| compound | space group | theory | net magnetic moment [μB/atom] |
|---|---|---|---|
| BBe2GaO5 | Imma | r2SCAN | 0.0 |
| CoNiP6 | C2/m | r2SCAN | 0.0 |
| GaV4N3 | P-6m2 | LDA | 0.0 |
| Zn2SnGeN4 | Pmn21 | r²SCANh | 0.0 |
| B3ScW | Cmcm | r2SCAN | 0.0 |
| Hf2Na2OSb2 | I4/mmm | r2SCAN | 0.0 |
| CuLiO2 | I4/m | r²SCAN+U | 0.0 |
| α-PbO2-type manganese(II) fluoride | - | HSE06 | 0.0 |
| HfN4Sc3 | C2/m | r2SCAN | 0.0 |
| O8PbSn3 | P2/m | r²SCAN+rVV10 | 0.0 |
| PtTe | P6_3/mmc | r²SCAN+rVV10 | 0.0 |
| C2MgMnN4 | R-3m | r2SCAN | 0.0 |
| NaScSi | P4/nmm | r2SCAN | 0.0 |
| AuGa5Te8 | P-42m | r²SCAN+rVV10 | 0.0 |
| OTi2Zn | P6_3/mmc | r²SCAN+rVV10 | 0.0 |
| SrGaSn | P63mc | LDA | 0.0 |
| Tl2SeO3 (thallium selenite) | P-3 | r²SCAN+rVV10 | 0.0 |
| CaPtSn2O6 | Cmmm | r2SCAN | 0.0 |
| Cu2NiO4Zn | P2/c | r²SCAN+U | 0.0 |
| CaO11Ta4 | P6_322 | HSE06 | 0.0 |
| Li2O3Ta | Immm | r²SCAN+rVV10 | 0.0 |
| GdMnNi2Cu2 | Imm2 | r2SCAN | 0.4 |
| Fe3RhO6 | R3 | r²SCAN+U | 0.5 |
| F3GaMg | P4mm | r2SCAN | 0.0 |
| SiTi8 | I4/mmm | r2SCAN | 0.0 |
| AlMnSi | I4mm | r2SCAN | 0.0 |
| Bi4Cu2Te | C2/m | r²SCAN+rVV10 | 0.0 |
| NaBaTiNbO6 | R3m | r²SCAN+rVV10 | 0.0 |
| ScHfRuIr | F-43m | r2SCAN | 0.0 |
| AsB2O6Rb | I-42d | r2SCAN | 0.0 |
| Co3Sn2Ge | P6/mmm | r2SCAN | 0.0 |
| LuSbTe3 | R-3m | r²SCAN+rVV10 | 0.0 |